Calculated properties

r2SCAN+rVV10 predicts that the band of the C-C stretch of CH2 bonded to C and Si (mixed with the C-C stretch of CH3 bonded to C; rock of CH3 bonded to C; one mode per cell) at the reacting site after the step O-H* + Si(nPr)Cl3 → O-Si(nPr)Cl2* + HCl on α-cristobalite SiO2(101) with 4.9 single silanols per nm² (1.6 nm² cell) (remark: not checked against measurements; the product may have lower forms) has an out-of-plane IR intensity per cell of 0.0 km/mol.